1. hcp Ru(10-10) with a flat, clean surface, cut with its top layer 1.56 Å above the next, primitive surface cell: r²SCAN + Boltzmann transport (remark: this method missed its lab check) 1 − p, with p the Fuchs specularity parameter (0 for specular reflection) 0.300, resistivity size-effect coefficient per surface, Δρ × t, thick-film limit, average over current directions 2.03 μΩ cm nm, resistivity size-effect coefficient per surface, Δρ × t, thick-film limit, transport along [1-210] 2.45 μΩ cm nm, resistivity size-effect coefficient per surface, Δρ × t, thick-film limit, transport along [0001] 1.61 μΩ cm nm, pre-relaxation diffuseness 1 - p of electron scattering (0 if perfectly specular) 0.267, slope of film resistivity versus inverse thickness per surface, thick-film limit, if surface scattering were fully diffuse 6.76 μΩ cm nm
2. bcc W(100) roughened by 0.75 monolayer of its own atoms on random lattice sites, 2 structures sampled and averaged, surface repeat unit of 161 Å²: PBEsol + Boltzmann transport (remark: the same calculation in r2SCAN missed its lab check; the bare face reconstructs in this cell) 1 − p, with p the Fuchs specularity parameter (0 for specular reflection) 0.762, Δρ·d per surface, thick-film limit 13.19 μΩ cm nm
3. fcc Rh(111) with 8.0 nm⁻² of H, randomly deposited and then annealed, 2 structures sampled and averaged, surface repeat unit of 100 Å²: LAK + Boltzmann transport (remark: the same calculation in r2SCAN missed its lab check) 1 − p, with p the Fuchs specularity parameter (0 for specular reflection) 0.695, Δρ·d per surface, thick-film limit 3.60 μΩ cm nm
4. bcc Mo(100) with one adsorbed Ta atom per cell, 159 Å² surface cell: PBEsol + Boltzmann transport (remark: the same calculation in r2SCAN missed its lab check; the bare face reconstructs in this cell) 1 − p, with p the Fuchs specularity parameter (0 for specular reflection) 0.701, Δρ·d per surface, thick-film limit 8.59 μΩ cm nm, per-defect diffuse scattering cross section 12.4 Å², increase in ρt over the clean surface, normalized to 1 defect per nm² 1.52 μΩ cm nm
5. fcc Ir(100) with 7.6 nm⁻² of C, randomly deposited and then annealed, 2 structures sampled and averaged, surface repeat unit of 118 Å²: PBEsol + SOC + Boltzmann transport (remark: the same calculation in r2SCAN missed its lab check) 1 − p, with p the Fuchs specularity parameter (0 for specular reflection) 0.719, Δρ·d per surface, thick-film limit 5.53 μΩ cm nm
6. CsCl-type NiAl(110) with a flat, clean surface, 93 Å² surface cell: LAK + Boltzmann transport (remark: the same calculation in r2SCAN missed its lab check on pure metals) 1 − p, with p the Fuchs specularity parameter (0 for specular reflection) 0.226, resistivity size-effect coefficient per surface, Δρ × t, thick-film limit, average over current directions 3.14 μΩ cm nm, resistivity size-effect coefficient per surface, Δρ × t, thick-film limit, transport along [001] 2.77 μΩ cm nm, resistivity size-effect coefficient per surface, Δρ × t, thick-film limit, transport along [1-10] 3.52 μΩ cm nm, pre-relaxation diffuseness 1 - p of electron scattering (0 if perfectly specular) 0.185, slope of film resistivity versus inverse thickness per surface, thick-film limit, if surface scattering were fully diffuse 13.92 μΩ cm nm